| crystal | symmetry | system | method | remark | result |
|---|---|---|---|---|---|
| the reaction CH3CNCH3* → CH3NCCH2* + H* on Ru(10-11) | - | - | rev-vdW-DF2 | not checked against measurements | ΔEr (each adsorbed species calculated separately) -0.29 eV |
| the gas-phase dissociation InOF⁻ → InO + F⁻ | - | - | ωB97M-V//ωB97X-D3(BJ) | not checked against measurements | ΔE of dissociation at 0 K 2.60 eV |
| Ca-substituted polar orthorhombic HfO2 with Ca on 6.25% of cation sites and 3.12% of the O sites vacant to compensate it | - | (111) growth plane, -2% biaxial strain, disorder represented by a single quasi-random Hf30Ca2O62 supercell | r2SCAN+rVV10 | not checked against measurements | computed E_gap (counting any defect levels) 4.00 eV |
| C14 ReBe2 | - | no grain boundaries, completely diffuse surface scattering, orientation average | RPBE + a Boltzmann size-effect model | not checked against measurements; its bulk resistivity comes from a calculation that missed its lab check | resistivity at 295 K for a film thickness of 5 nm 27.2 μΩ·cm; resistivity at 295 K for a film thickness of 10 nm 22.1 μΩ·cm; resistivity at 295 K for a film thickness of 20 nm 19.6 μΩ·cm; resistivity at 295 K for a film thickness of 50 nm 18.1 μΩ·cm |
| hcp Ru(0001) / 7 atomic planes of Ti-terminated rock-salt TiN(111) / hcp Ru(0001) junction | - | bottom/middle/top, surface cell ratio 9:7:9, ε_max = 1.6%, in-plane rotation of close-packed rows between adjacent crystals 19° (lower interface), 19° (upper interface) | r2SCAN | an idealized interface | TiN/upper Ru interfacial interlayer spacing 2.24 Å; shortest N-Ru distance across the top TiN/Ru interface 3.43 Å; shortest Ti-Ru distance across the top TiN/Ru interface 2.42 Å |
| CaSi | Cmcm | Ca-rich by 0.2 at.% | RPBE + transition-state theory with r2SCAN vibrations | the same calculation in r2SCAN missed its lab check on diffusion in compounds; a lower path may exist | local Arrhenius slope at 300 °C, as an activation energy, of the net-transport (not tracer) diffusivity of Ca in the b direction 2.44 eV; log₁₀ of the b-axis Ca diffusivity for net mass transport (not the tracer diffusivity) in cm²/s at 100 °C -39.2; log₁₀ of the b-axis Ca diffusivity for net mass transport (not the tracer diffusivity) in cm²/s at 300 °C -27.7; log₁₀ of the b-axis Ca diffusivity for net mass transport (not the tracer diffusivity) in cm²/s at 400 °C -24.3 |
| gaseous MoO(NH2NH)(OH)I2 | - | - | ωB97X-D3(BJ) | - | μ 5.35 D |
| beta-MoSi2 | P6222 | P on Si's site, with the pure elements as reservoirs | r2SCAN with HSE06 band edges | an unsure finite-size correction; not checked against measurements | formation energy for EF in the middle of the band gap 0.93 eV; defect charge state q (EF at midgap) 1 e |
| α-cristobalite SiO2(101) terminated by 4.9 non-geminal single silanol groups per nm² | - | reaction O-SiH3* + H2O2 → O-SiH2(OH)* + H2O (oxidant's insertion; following O-H* + SiH3(NiPr2) → O-SiH3* + HNiPr2; the grafted Si is bonded to one O of the surface), cell cross-section 1.63 nm² parallel to the surface | r2SCAN+rVV10 | - | zero-point correction to the activation barrier (from an intermediate) -0.05 eV; ZPE contribution to the saddle-point energy relative to the separated reactants 0.00 eV; ΔZPE_ads before reaction 0.07 eV; zero-point vibrational contribution to the energy of reaction, from isolated reactants to isolated products 0.06 eV |
| interstitial C at the asymmetric 35.4° grain boundary (1 -4 1)/(-11 -4 5) (Σ27) in fcc Cu | - | site ranked 3 of 65 from the most stable by a learned potential, 1.23 solute atoms per nm² | RPBE | not checked against measurements | energy of segregation from the most favorable bulk Cu site (negative for exothermic segregation) -0.55 eV |
| aqueous cleavage of the Si-H bond of SiH(SiH3)2-H (a cluster model of silicon) by water (helped by ethylenediamine) | - | associative pathway, 3 additional explicit waters, etchant concentration 1 mol/L | ωB97M-V/SMD//B3LYP-D4 | this method missed its lab check | electronic energy ΔE of the prereaction complex referenced to the free reactants -24.3 kJ/mol; relative electronic energy of TS1 (Si–O bond forming, separated reactants = 0) 10.4 kJ/mol; electronic energy ΔE of the addition intermediate referenced to the free reactants 1.8 kJ/mol; ΔEel(TS2, Si–H cleavage + H transfer) vs. separated reactants 41.2 kJ/mol; electronic energy change from the isolated reactants to the product complex -63.4 kJ/mol |
| amorphous multicomponent oxide with In, Ga and Zn cations in a mole ratio of 2:1:1 | - | O atom (bonded to 1 In, 1 Ga and 2 Zn; 3.88 Å from the defect) at an O vacancy (charge 0; the missing O was bonded to 4 In; nearest metals In at 1.9 Å, In at 2.2 Å, In at 2.6 Å, In at 2.7 Å and Zn at 3.2 Å) | r2SCAN | such values missed their lab check; a learned potential made the glass; the sign means little, as η is near 1 | ¹⁷O C_Q -2.93 MHz; electric-field-gradient (EFG) asymmetry η 0.92 |
| dissociative electron ionisation of an isolated HOCH2CH2OH molecule giving neutral HOCH2CH2O, H⁺ and 2 outgoing electrons | - | parent molecule: ethylene glycol | r2SCAN-D4//ωB97X-D3(BJ) | - | minimum energy thermochemically required for the reaction at 0 K 17.78 eV |
| conversion of surface-bound cyclo[C(CHCH)CHCHCHCH] to cyclo[C(CHC)CHCHCHCH] by O adatoms, with OH* as co-product, on Co(0001) | - | - | harmonic transition-state theory on r2SCAN+rVV10//rev-vdW-DF2 | the same calculation in rev-vdW-DF2 missed its lab check on barriers; its magnetic state may differ from rev-vdW-DF2's; close to its periodic image, so may depend on the cell's size | lg(kf/s⁻¹) at 200 °C, site-normalised, unit coverages 1.1; lg(kf/s⁻¹) at 300 °C, site-normalised, unit coverages 3.2; lg(kf/s⁻¹) at 400 °C, site-normalised, unit coverages 4.7; common logarithm of the rate constant of the back reaction in s⁻¹ per site, at 300 °C and unit coverages 4.7 |
| the gas-phase ion-pair formation e⁻ + AsH2(tBu) → AsH(tBu)⁺ (rearranged) + H⁻ + e⁻ | - | - | ωB97M-V//ωB97X-D3(BJ) | not checked against measurements | minimum energy thermochemically required for the reaction at 0 K 9.97 eV |
| A15 Nb3Bi | - | cell and coordinates from the r²SCAN meta-GGA | LAK + Boltzmann transport with a constant relaxation time | the same calculation in r2SCAN missed its lab check on Hall coefficients for a constant mean free path; the mean Hall coefficient's sign depends on the scattering that is assumed | 295 K ordinary Hall coeff. (low field, − for electrons, + for holes) -5.89 ×10⁻¹⁰ m³/C |